Computed values

dissociation of adsorbed (CH3)2NNH2 into adsorbed CH3N(CH2)NH2 and H on CO-precovered Ir(111) (7.8 CO per nm²), periodic surface cell of 1.03 square nanometres by optB88-vdW//rev-vdW-DF2 (remark: the same calculation in rev-vdW-DF2 missed its lab check on clean surfaces' barriers; the layer rearranges into a higher form than its reference, and a lower one may exist; any barrier to entering the layer is left out) -> transition-state energy referenced to the vapor-phase reactant 0.09 eV
elementary step HCHO* ⟶ HCO* + H* on a Ru(0001) surface precovered with 1,5-cyclooctadiene at 1.3 nm⁻², 1.59 nm² cell, cod: 1,5-cyclooctadiene by optB88-vdW//rev-vdW-DF2 (remark: the same calculation in rev-vdW-DF2 missed its lab check on clean surfaces' barriers; any barrier to entering the layer is left out) -> transition-state energy referenced to the vapor-phase reactant -1.04 eV
reaction Rh(EtCp)(cod)* → Rh(EtCp)* + cod* on Rh(111) precovered with 10.2 H per nm², 1.57 nm² cell, cod: 1,5-cyclooctadiene by optB88-vdW//rev-vdW-DF2 (remark: the same calculation in rev-vdW-DF2 missed its lab check on clean surfaces' barriers; any barrier to entering the layer is left out; DFT didn't follow the whole path) -> transition-state energy referenced to the vapor-phase reactant -0.07 eV
dissociation of adsorbed MoBr4 into adsorbed MoBr3 and Br on NH-precovered Mo(110) (10.7 NH per nm²), periodic surface cell of 1.12 square nanometres by optB88-vdW//rev-vdW-DF2 (remark: the same calculation in rev-vdW-DF2 missed its lab check on clean surfaces' barriers) -> transition-state energy referenced to the vapor-phase reactant -3.08 eV